We ran HSE06 on interstitial C paired with a C substitutional in diamond cubic Si (charge -1, spin 1/2, about C2v symmetry, nucleus: Si with 4 Si at 2.34 to 2.36 Å, 3.43 Å from the atom with the most spin, mean of 4 alike) (remark: the isotropic part lacks core polarization) and found that its principal ²⁹Si hyperfine value (smallest in size) is -29.1 MHz, its principal ²⁹Si hyperfine value (middle in size) is -29.8 MHz and its principal ²⁹Si hyperfine value (largest in size) is -38.9 MHz.
When interstitial H paired with a Si-on-N antisite defect in beta-Si₃N₄ in P6₃/m (charge -1, spin 1/2, on the N site with 3 Si at a mean 1.74 Å, about C1 symmetry, nucleus: Si with 4 N at 1.70 to 1.74 Å, 4.05 Å from the atom with the most spin) is calculated with HSE06 (remark: this charge is never the stable one; the isotropic part lacks core polarization), the principal ²⁹Si hyperfine value (smallest in size) is -16.5 MHz, the principal ²⁹Si hyperfine value (middle in size) is -16.9 MHz and the principal ²⁹Si hyperfine value (largest in size) is -19.1 MHz.
We ran HSE06 on C on O's site next to interstitial Cu in alpha-quartz SiO2 in P3221 (charge 0, spin 1/2, about C1 symmetry, nucleus: Si with 3 O at 1.63 to 1.65 Å and 1 C at 1.76 Å, 1.76 Å from the atom with the most spin, mean of 2 alike) (remark: the isotropic part lacks core polarization) and found that its principal ²⁹Si hyperfine value (smallest in size) is 31.2 MHz, its principal ²⁹Si hyperfine value (middle in size) is 39.1 MHz and its principal ²⁹Si hyperfine value (largest in size) is 40.4 MHz.
We ran HSE06 on interstitial Ni in 4H-SiC (4H polytype, charge +1, spin 1/2, about Cs symmetry, nucleus: Si with 4 C at 1.85 to 2.00 Å and 1 Ni at 2.26 Å, 2.26 Å from the atom with the most spin) (remark: the isotropic part lacks core polarization) and found that its principal ²⁹Si hyperfine value (smallest in size) is 3.62 MHz, its principal ²⁹Si hyperfine value (middle in size) is 4.88 MHz and its principal ²⁹Si hyperfine value (largest in size) is -11.8 MHz.
We ran HSE06 on N on O's site next to a vacancy of O in Si2N2O in Cmc21 (charge +2, spin 1/2, about Cs symmetry, nucleus: Si with 4 N at 1.68 to 1.75 Å, 1.68 Å from the atom with the most spin, mean of 2 alike) (remark: the isotropic part lacks core polarization) and found that its principal ²⁹Si hyperfine value (smallest in size) is 31.9 MHz, its principal ²⁹Si hyperfine value (middle in size) is 34.7 MHz and its principal ²⁹Si hyperfine value (largest in size) is 35.5 MHz.